Simulation summary

Formula, Case, Method, Remark, "Infrared intensity (per cell, field normal to the surface) [km/mol]"
α-cristobalite SiO2(101) with a single-silanol density of 4.9 nm⁻², "band of the bend of OH bonded to Si (mixed with the Si-O stretch of OH bonded to Si; motion of the slab's own bonds; the lower in wavenumber of 2 such; 2 modes per cell) at the reacting site before the step O-HfCl3* + glycol → O-HfCl2(OCH2CH2OH)* + HCl (earlier: HfCl4 binds at O-H and loses Cl as HCl), supercell cross-section 1.6 nm²", DFT-PBEsol, "not checked against measurements; less sure, as it couples to atoms that were held", 62